With HSE06, we obtain for rhombohedral lithium gallium nitride (Li$_{3}$Ga$_{2}$N$_{3}$) (R$\bar{3}$m) a net magnetic moment μ of 0.00 μB/atom. With HSE06, as a correction to r2SCAN, we obtain for the (102) facet of orthorhombic scandium gallium oxide (ScGaO$_{3}$) (Pnma) (against: SiC) (remark: about 0.6 eV less on a face of like energy) a HSE06 ionization potential of 8.53 eV and an EA (HSE06) of 2.31 eV. Calculations on orthorhombic La$_{3}$CBi (Pnma) with r2SCAN yield a cell volume per atom of 28.7 Å³ per atom. Calculations on orthorhombic Ga$_{4}$Sb$_{2}$O$_{9}$ (Pbam) with a fit to the RPA's screening (on r2SCAN's bands) yield an inverse screening length μ of 1.37 Å⁻¹.